Calculated properties

compound & symmetry & case & theory & remark & result \\
\hline
perovskite-type CaTiO$_3$ in which strontium replaces 1 of the calcium atoms and hafnium replaces 1 of the titanium atoms in 8 formula units & - & one SQS supercell relaxed to zero stress, P1 symmetry, pseudocubic a ≤ b ≤ c & DFT (LDA) & not checked against measurements; the perovskite cell's tilts and polarity may come from its cation order; includes local shifts around the defects & average polar displacement of Ti along a 0.004 angstrom; avg. Ti polar shift ∥ b 0.001 angstrom; mean polar off-centring of titanium along the c axis 0.039 angstrom \\
(101) surface of α-cristobalite SiO$_2$ with a single-silanol density of 4.9 nm⁻² & - & surface O atom (bonded to Si, and to Ga of the adsorbate; 0.3 Å below the adsorbate-free surface's top heavy atom) beside the adsorbed product of the step O-GaMe2* + O3 → O-GaMe(OOOMe)* (earlier: GaMe3 binds at O-H and loses Me as CH4), 0.61 nm⁻² coverage & PBEsol ΔSCF on r2SCAN+rVV10 geometries & its lab check passed, but had no case like this; the product may have lower forms & O 1s core ionization energy (relative to the vacuum level of the surface with no adsorbate, calibrated using one experimental peak) 536.66 eV; O 1s binding energy shift relative to the substrate peak -1.29 eV \\
Al vacancy near the interface of SiO$_2$ deposited on the polar faces of Al$_{0.25}$Ga$_{0.75}$N & - & interface 2: N-polar Al$_{0.25}$Ga$_{0.75}$N(000-1) against SiO$_2$, site 1.4 Å into Al$_{0.25}$Ga$_{0.75}$N with 4 N neighbours & hybrid DFT (HSE06) & one site in one model; this method missed its lab check & defect transition level above the valence band of Al$_{0.25}$Ga$_{0.75}$N for charge -1 → -2, without lattice relaxation after the transition 3.04 eV; energy gained by relaxing the defect in charge state -2 from the geometry of charge state -1 0.93 eV; defect transition level above the valence band of Al$_{0.25}$Ga$_{0.75}$N for charge -2 → -1, without lattice relaxation after the transition 1.35 eV; energy gained by relaxing the defect in charge state -1 from the geometry of charge state -2 0.76 eV; mass-weighted distortion ΔQ (-1/-2) 3.4 amu^½ Å \\
bare, unpassivated (-111) surface of the monoclinic polymorph of HfO$_2$ & - & Al atom (bonded to O and 2 C, and to O of the surface) of intact adsorbed AlMe2(OiPr), 0.76 nm⁻² coverage & r2SCAN on r2SCAN+rVV10 geometries & - & Al Bader charge (ground state) 2.38 e; Bader charge of Al with the core hole (hole charge included) 2.60 e; gain in QTAIM electron population of the adsorbate due to the core hole (exaggerates the charge transfer) 0.22 \\
AlN(0001), with NH2 on three in four of the top Al atoms and NH3 on the rest & - & one impact of a neutral 25 eV Ar atom, incident along the normal, on a line that passes 0.88 Å from H 0.5 Å above the top and 0.77 Å from H 0.3 Å above the top, slab at 0 K, depths below the host's highest atom, negative above it & r2SCAN molecular dynamics & the total energy wasn't well conserved; one trajectory, not a mean & kinetic energy of the impinging particle at a simulation time of 110.2 fs 0.75 eV; kinetic energy of the impinging particle at a simulation time of 138.3 fs 1.40 eV; kinetic energy of the impinging particle at a simulation time of 159.3 fs 2.18 eV; kinetic energy of the impinging particle at a simulation time of 177.6 fs 2.60 eV; kinetic energy of the impinging particle at a simulation time of 195.2 fs 2.64 eV \\
indium zinc oxide (amorphous, 1 In per 5 Zn) & - & Zn atom (bonded to 4 O; 3.61 Å from the defect) at an O vacancy holding one H (charge +1; as H on metal; the missing O was bonded to 1 In and 3 Zn; nearest metals Zn at 2.0 Å, Zn at 2.2 Å, In at 2.6 Å, Zn at 2.7 Å and Zn at 3.2 Å) & DFT (r2SCAN) & not checked against measurements; a learned potential made the glass; without the cell's charged background, about 0.2 eV higher per unit of positive charge; with the core hole its sign may differ & initial-state Zn 1s core-level binding energy shift relative to the Zn average in the defect-free film -0.16 eV; initial-state Zn 1s core-level binding energy shift relative to the same atom in the defect-free structure 0.15 eV \\
α-aluminum oxide & - & C replacing O neighboring Zn replacing Al, charge -1, spin 1, about C1 symmetry, nucleus: O with 4 Al at 1.84 to 1.97 Å, 2.71 Å from the atom with the most spin & DD-PBE0 on HSE06 geometries & - & Fermi contact hyperfine coupling a$_{iso}$ of ¹⁷O -13.8 MHz; axial component of the ¹⁷O hyperfine tensor, (A∥ − A$_{iso}$)/2 -3.14 MHz; ¹⁷O quadrupolar coupling constant C$_Q$ 2.16 MHz; spin density integrated over the atom's Voronoi cell 0.040 electrons \\
cyclo[CH2CHCHCHCHCH] adsorbed on Al/Ru-terminated RuAl(110) & - & - & r2SCAN+rVV10//rev-vdW-DF2 & the same calculation in rev-vdW-DF2 missed its lab check; the slab's lower magnetic state isn't used & formation energy with CH$_4$(g) and H$_2$(g) as reference states 5.22 eV \\
Sc$_2$O$_3$ in non-crystalline form & - & one Ar atom, at one cell's bottleneck, in a ring of 4 Sc and 4 O atoms, centred 1.71 Å from the nearest atom of the undisturbed glass, closest contact Ar to O 2.35 Å & r2SCAN on r2SCAN+rVV10 geometries & not checked against measurements; a learned potential made the glass; bonds of the glass change; a lower path may be missing & E$_a$ for permeation (highest transition state on the easiest route through the glass vs. the free gas) 5.15 eV; activation energy for diffusion, from the most stable site to the top of the easiest path through the glass 2.52 eV \\
fluorinated rutile SnO$_2$(110) (9.3 F/nm²) & - & ligand transfer F* + HBr → Br* + HF, which hands Br to a top Sn atom (originally bonded to 5 O and 1 F), cell area 1.29 nm² & HSE06-D3(BJ)//r2SCAN+rVV10 & not checked against measurements; sensitive to the slab's thickness & initial-state adsorption energy E$_{ads}$ (negative values indicate binding) -0.35 eV; reaction energy from the separated reactants to the separated products -0.58 eV; reaction energy with products still adsorbed, relative to the separated reactants -0.87 eV; product desorption energy 0.29 eV \\
monoclinic zirconium dioxide & P2$_1$/c, monoclinic & Hf replacing Zr neighboring Y replacing Zr, charge +1, spin 1, about C1 symmetry, nucleus: O with 2 Zr at 2.18 to 2.20 Å and 1 Y at 2.37 Å, with the most spin & hybrid DFT (HSE06) & - & Fermi contact hyperfine coupling a$_{iso}$ of ¹⁷O -21.7 MHz; axial component of the ¹⁷O hyperfine tensor, (A∥ − A$_{iso}$)/2 -61.2 MHz; ¹⁷O quadrupolar coupling constant C$_Q$ -14.7 MHz; asymmetry of the EFG tensor 0.27; spin density integrated over the atom's Voronoi cell 0.828 electrons; PAW-sphere s spin population of the atom 0.011 electrons \\
acetylacetone (enol) adsorbed on Si(111), with one F on each top Si atom & - & coverage 0.87 per nm², intact & r2SCAN+rVV10 & an idealized termination & adsorbate charge state from Bader charge analysis (net charge, electron gain negative) 0.03 e; vacuum level shift ΔE$_{vac}$ due to adsorption -0.82 eV \\
NbAl3 & I4/mmm & Ta on Al's site, the lowest of the inequivalent sites, rich limits set by the pure elements or spontaneous vacancies, ignoring other compounds & DFT (r2SCAN) & not checked against measurements & solution energy of Ta under Nb-rich conditions, relative to bulk Ta 0.72 eV; solution energy of Ta under Al-rich conditions, relative to bulk Ta 1.37 eV \\
the reaction Ir(MeCp)(chd)* → Ir(cyclo[CH2CHCHCHCHCH])(MeCp)* + H* on Ir(211) precovered with 7.7 O per nm² & - & 1.82 nm² cell, chd: 1,3-cyclohexadiene & rev-vdW-DF2 & this method missed its lab check on clean surfaces' barriers; the barrier may be far too high, as the path may not begin at the reactant's lowest pose & transition-state energy relative to the gas-phase reactant -1.18 eV \\
beta-silicon nitride & - & B replacing Si neighboring O replacing N, 3-fold Si-coordinated N site, mean distance 1.74 Å, total magnetic moment 1 μB for q = -1 and 0 μB for q = -2, metastable configuration for q = -1 & DFT (r2SCAN) & one charge is never the lowest (negative U); the pair isn't bound at some charges; such barriers missed their lab check, and real ones can be far lower & classical electron-capture energy barrier from the crossing of the configuration-coordinate curves, initial charge -1 0.01 eV; electron capture barrier from Marcus theory (initial charge state -1) 0.01 eV; Marcus activation energy for hole capture by the defect in charge state -2 0.52 eV \\
HCOO on Me-amd-precovered Rh(111) (2.5 Me-amd/nm²) & - & 1.57 nm² cell, Me-amd: N,N'-dimethylacetamidinate & RPBE//rev-vdW-DF2 & the same calculation in rev-vdW-DF2 missed its lab check on clean surfaces & formation energy taking H$_2$O(g), CH$_4$(g) and H$_2$(g) as reference states 2.24 eV \\
pristine Mo(110) & - & band of the C-H stretch of CH bonded to two C and two Mo (the lower in wavenumber of 2 such; one mode per cell) at the reacting site after the step C5H5* → C5H4* + H* (earlier: Cp is adsorbed alone), simulation cell of 1.1 nm² & DFT (PBEsol) & not checked against measurements; the product may have lower forms & out-of-plane IR intensity per cell 0.2 km/mol \\
rutile titanium dioxide & - & Os replacing Ti, charge +3, spin 1/2, about D2h symmetry, nucleus: Ti with 6 O at 1.85 to 2.07 Å, 3.07 Å from the atom with the most spin, mean of 2 alike & PBEsol on HSE06 geometries & hardly checked against measurements for such a metal & isotropic part of the ⁴⁷Ti hyperfine tensor -13.0 MHz; axial component of the ⁴⁷Ti hyperfine tensor, (A∥ − a$_{iso}$)/2 -1.82 MHz \\
distorted cubic TaN(100) without adsorbates & - & surface Ta atom (bonded to 5 N, and to F of the adsorbate; 0.7 Å below the adsorbate-free surface's top heavy atom) beside intact adsorbed hexafluorobutadiene, 0.65 nm⁻² coverage & PBEsol ΔSCF on r2SCAN+rVV10 geometries & its lab check passed, but had no case like this; the thin slab distorts; the surface is metastable, as it has a lower form; the slab is probably too thin, so it may be 0.4 eV off; at best metastable, as a reacted form is lower & Ta 4f7/2 binding energy shift relative to the substrate peak -0.01 eV \\
aluminum antimonide & F-43m, cubic & Al PKA, PKA bonded to 4 Sb, 144-atom supercell, T = 0 K, recoil about 3° off [-1-1-1] and 68° from the direction to a bonded neighbor, impact parameter 2.3 Å with the Sb atom 4.6 Å ahead, single trajectory at a PKA energy of 24.8 eV & r2SCAN molecular dynamics & - & E$_{kin}$ of the PKA at 3.39 fs 24.26 eV; E$_{kin}$ of the PKA at 5.1 fs 23.83 eV; E$_{kin}$ of the PKA at 7.7 fs 23.23 eV; E$_{kin}$ of the PKA at 11.21 fs 22.60 eV; E$_{kin}$ of the PKA at 16.56 fs 21.71 eV; E$_{kin}$ of the PKA at 23.91 fs 19.88 eV \\
isolated Mo adatom on a pseudomorphic Ru monolayer on Pt(111) & - & - & RPBE & not checked against measurements; the added element's arrangement is assumed & E$_a$ for hopping along the fast-diffusion direction 0.357 eV; exchange diffusion barrier with a surface atom 0.604 eV \\
a shorted capacitor of wurtzite Al0.67Sc0.33N (0001) between Ti-ended TiN(111) electrodes & - & 8 cation planes thick, ordered alloy with zigzag chains of the rarer cation, rock-salt TiN strained to fit the film, single domain, with Ga in place of all the outermost cations at its top interface, polarized toward the top interface & LDA on r2SCAN+rVV10 geometries & not checked against measurements; the electrode is strained by up to 5.6%; an interface reacted & n-type Schottky barrier shift at the top interface with respect to the stoichiometric case -1.09 eV \\
HfSiO4 & I41/amd & La on Hf's site next to Ti on Hf's site, charge +1, spin 1, about C1 symmetry, nucleus: Si with 4 O at 1.60 to 1.64 Å, 1.64 Å from the atom with the most spin & hybrid DFT (HSE06) & the isotropic part lacks core polarization & isotropic hyperfine interaction with the ²⁹Si nucleus 13.4 MHz; ²⁹Si anisotropic hyperfine parameter b (with A∥ = a + 2b) -0.57 MHz \\
wurtzite gallium nitride & - & B replacing Ga neighboring Mn replacing Ga, Q = 0, S = 2, ~C1 & r2SCAN on HSE06 geometries & - & net spin magnetization summed over all B sites 0.01 electrons; net spin magnetization summed over all Ga sites 0.10 electrons; net spin magnetization summed over all Mn sites 3.75 electrons; net spin magnetization summed over all N sites 0.13 electrons \\